Simulation summary

| Formula | Symmetry | Method | Remark | Energy of formation [eV per atom] |
|---|---|---|---|---|
| AlMn2P | #4 | DFT (PBEsol) | doubtful: it includes the strain energy of another functional's geometry | -0.46 |
| Fe2HoSn2 | #139 | DFT (PBEsol) | - | -0.13 |